Calculated properties

We ran r2SCAN+rVV10 on La₆GeP₂Se₃ (C2/m) and found that its reflectivity (450 nm) is 30 %, its reflectivity (550 nm) is 24 %, its reflectivity (633 nm) is 22 % and its reflectivity (650 nm) is 22 %.
We ran r²SCAN on Hg₃Tl (Pm3̄m) and found that its λ_dip (reflectance) is 610 nm and its R at the reflectance dip is 38 %.
When Y₅AgSn₃ (P6₃/mcm) is calculated with r²SCAN, the atomic volume is 26.9 Å³/atom.
When K₂Li₂PaSe₄ (C2/m) is calculated with r2SCAN+rVV10, the mean net atomic charge of K from Bader analysis is 0.81 e, the mean net atomic charge of Li from Bader analysis is 0.87 e, the mean net atomic charge of Pa from Bader analysis is 2.09 e and the mean net atomic charge of Se from Bader analysis is -1.36 e.
When Gd₄VO₄Se₄ (C2/m) is calculated with r²SCAN, the mean combined spin moment of each V atom and the polarization it induces is 1 μ_B.
We ran r2SCAN+U on CaFeTeO₆ (P3̄1c) and found that its computed electronic band gap is 0.46 eV.
We ran r²SCAN on PdPtAgB (R3m) and found that its ε_2^inter(3 eV) is 11 and its ε_2^inter(5 eV) is 6.7.
When W2MoS6 (P-6m2) is calculated with r2SCAN+rVV10 shifted to the HSE06 gap, the computed absorption onset energy minus bandgap is 0.72 eV, the lowest photon energy with direct absorption coefficient α_dir ≥ 10 μm⁻¹ is 2.31 eV, the absorption coefficient at 589 nm from direct transitions is 0.37 per μm and the ideal solar cell efficiency η (thickness L = 0.5 μm, direct absorption) is 13.1 %.
When the 193Ir Mössbauer effect in TaIrAl₂ (P4/mmm) is calculated with r²SCAN, the isomer shift (IS) at the Ir site relative to Ir metal is -0.11 mm/s.
When NaLi2SbCl8 (P-1) is calculated with r2SCAN+rVV10, the electron effective mass at 7° from the b axis is 1.5 mₑ, the electron effective mass at 3° from c* is 2.2 mₑ and the electron mass in a direction 9° away from the perpendicular to the b–c plane is 4.7 mₑ.
We ran r²SCAN on MgRh₂Ga (P4/mmm) and found that its minimum magnesium–rhodium bond distance d_min is 2.62 Å and its minimum rhodium–gallium bond distance d_min is 2.62 Å.
We ran r²SCAN on Pd₅Pt₄Al₄ (I4/m) (remark: metallic, and in good metals electrons carry most of the heat) and found that its B/G is 3.54, its longitudinal sound velocity v_L is 4.61 km/s, its v_t is 2.09 km/s, its Debye velocity is 2.35 km/s, its Debye temperature (Θ_D) is 287 K and its amorphous limit of the lattice thermal conductivity is 0.82 W/(m K).
When Mg₇Zr (P6̄m2) is calculated with r²SCAN, the μ_Zr is 0.54 μ_B.
When Y₆Sb₃As₂Te (C2/m) is calculated with r2SCAN+rVV10, the maximum ρλ over the transport axes is 44.6 ×10⁻¹⁶ Ω m².
We ran r²SCAN on Cr₈Mn (I4/mmm) and found that its DOS at the Fermi level is 0.37 per eV per atom.
We ran r2SCAN+rVV10 on Cs3RhO3 (Cmcm) and found that its average Bader volume of Cs is 33.9 Å^3, its average Bader volume of Rh is 21.3 Å^3 and its average Bader volume of O is 16.8 Å^3.